First-principles data

Within r2SCAN+rVV10, P-3m1 Mg3Sb2(10-11) on I4/mmm Ba2HfS4(110) is found to have a W_sep of 0.83 J/m2, a shortest interatomic distance across the interface of 2.39 Å and an interface dipole barrier of -0.55 eV.